Simulation summary

* PdCu$_{2}$Al$_{3}$ (P4/mmm), biaxially strained by -1.6% in the (001) plane: r2SCAN-L DOS within ~0.2 eV of E$_{F}$ 0.222 states/eV per atom, avg. in-plane stress (+ = tension) -0.277 GPa
* Mn$_{2}$CrTe$_{6}$ (C2/m): LDA net magnetization 0.94 μB/atom